{"formula": "amorphous In-Ga-Zn oxide (In:Ga:Zn = 1:3:2)", "case": "O atom (bonded to 1 In and 2 Zn; 2.97 Å from the defect) at interstitial H (charge -1; as a hydroxyl; nearest metals Ga at 2.4 Å, Ga at 2.5 Å, Zn at 2.6 Å, Zn at 2.7 Å and In at 2.8 Å)", "xc": "r²SCAN", "remark": "not checked against measurements; a learned potential made the glass; metals trap two of the electrons, and in HSE06 such forms are almost never as stable as charge +1; without the cell's charged background, about 0.2 eV higher per unit of positive charge; with the core hole its sign may differ", "O 1s BE shift (initial state only) vs. mean O BE of the defect-free film [eV]": -0.87, "initial-state O 1s core-level shift (CLS) from the same atom's binding energy in the pristine structure [eV]": -0.10}
{"formula": "amorphous oxide of In and Ga in the atomic ratio 1:1", "case": "O atom (bonded to 3 In and 1 Ga; 3.25 Å from the defect) at interstitial H (charge +1; as a hydroxyl; nearest metals Ga at 2.4 Å, In at 2.7 Å, In at 2.8 Å, Ga at 3.1 Å and Ga at 3.3 Å)", "xc": "r²SCAN", "remark": "not checked against measurements; a learned potential made the glass; without the cell's charged background, about 0.2 eV higher per unit of positive charge; with the core hole its sign may differ", "O 1s BE shift (initial state only) vs. mean O BE of the defect-free film [eV]": 0.46, "initial-state O 1s core-level shift (CLS) from the same atom's binding energy in the pristine structure [eV]": -0.10}
{"formula": "am-Ga2O3", "case": "O atom (bonded to 3 Ga; 3.01 Å from the defect) at interstitial H (charge -1; as H on metal; nearest metals Ga at 1.6 Å, Ga at 2.4 Å, Ga at 2.6 Å, Ga at 2.9 Å and Ga at 2.9 Å)", "xc": "r²SCAN", "remark": "not checked against measurements; a learned potential made the glass; the structure isn't a minimum in HSE06; usually not the lowest form at this charge; without the cell's charged background, about 0.2 eV higher per unit of positive charge; with the core hole its sign may differ", "O 1s BE shift (initial state only) vs. mean O BE of the defect-free film [eV]": 0.09, "initial-state O 1s core-level shift (CLS) from the same atom's binding energy in the pristine structure [eV]": -0.03}
{"formula": "amorphous oxide of Ga and Zn in the atomic ratio 5:1", "case": "O atom (bonded to 3 Ga; to 4 Ga without the defect; 3.97 Å from the defect) at interstitial H (charge +1; as a hydroxyl; nearest metals Ga at 2.3 Å, Ga at 2.4 Å, Zn at 2.4 Å, Ga at 2.7 Å and Ga at 2.8 Å)", "xc": "r²SCAN", "remark": "not checked against measurements; a learned potential made the glass; without the cell's charged background, about 0.2 eV higher per unit of positive charge; with the core hole its sign may differ", "O 1s BE shift (initial state only) vs. mean O BE of the defect-free film [eV]": 0.30, "initial-state O 1s core-level shift (CLS) from the same atom's binding energy in the pristine structure [eV]": 0.03}
{"formula": "low-density a-InGaZnO4 (ρ = 5.24 g/cm³)", "case": "O atom (bonded to 2 In and 1 Ga; 2.81 Å from the defect) at an O vacancy (charge +2; the missing O was bonded to 2 Ga and 1 Zn; nearest metals Zn at 2.3 Å, Ga at 2.5 Å, Ga at 2.7 Å, In at 3.3 Å and Ga at 3.8 Å)", "xc": "r²SCAN", "remark": "not checked against measurements; a learned potential made the glass; includes a lasting rearrangement of the glass; without the cell's charged background, about 0.2 eV higher per unit of positive charge; with the core hole its sign may differ", "O 1s BE shift (initial state only) vs. mean O BE of the defect-free film [eV]": -0.24, "initial-state O 1s core-level shift (CLS) from the same atom's binding energy in the pristine structure [eV]": -0.27}
{"formula": "amorphous oxide of In and Zn in the atomic ratio 1:3", "case": "O atom (bonded to 2 In and 2 Zn; to 2 In and 1 Zn without the defect; 2.94 Å from the defect) at interstitial H (charge +1; as a hydroxyl; nearest metals Zn at 2.5 Å, Zn at 2.5 Å, Zn at 2.6 Å, Zn at 2.6 Å and Zn at 2.6 Å)", "xc": "r²SCAN", "remark": "not checked against measurements; a learned potential made the glass; includes a lasting rearrangement of the glass; without the cell's charged background, about 0.2 eV higher per unit of positive charge; with the core hole its sign may differ", "O 1s BE shift (initial state only) vs. mean O BE of the defect-free film [eV]": -0.20, "initial-state O 1s core-level shift (CLS) from the same atom's binding energy in the pristine structure [eV]": 0.04}
{"formula": "amorphous indium gallium zinc oxide with an atomic ratio of In:Ga:Zn = 2:1:1", "case": "O atom (bonded to 2 In and 1 Ga; 3.47 Å from the defect) at an O vacancy holding two H (charge +2; as one H on metal and a hydroxyl; the missing O was bonded to 2 In and 2 Zn; nearest metals Zn at 1.9 Å, In at 2.2 Å, In at 2.2 Å, Zn at 2.6 Å and Zn at 3.5 Å)", "xc": "r²SCAN", "remark": "not checked against measurements; a learned potential made the glass; without the cell's charged background, about 0.2 eV higher per unit of positive charge; with the core hole its sign may differ", "O 1s BE shift (initial state only) vs. mean O BE of the defect-free film [eV]": -0.06, "initial-state O 1s core-level shift (CLS) from the same atom's binding energy in the pristine structure [eV]": -0.03}
{"formula": "amorphous oxide of Ga and Zn in the atomic ratio 1:2", "case": "O atom (bonded to 4 Zn; 3.34 Å from the defect) at an O vacancy (charge +2; the missing O was bonded to 1 Ga and 3 Zn; nearest metals Ga at 2.1 Å, Zn at 2.2 Å, Zn at 2.4 Å, Zn at 3.1 Å and Zn at 3.1 Å)", "xc": "r²SCAN", "remark": "not checked against measurements; a learned potential made the glass; without the cell's charged background, about 0.2 eV higher per unit of positive charge; with the core hole its sign may differ", "O 1s BE shift (initial state only) vs. mean O BE of the defect-free film [eV]": 0.02, "initial-state O 1s core-level shift (CLS) from the same atom's binding energy in the pristine structure [eV]": -0.11}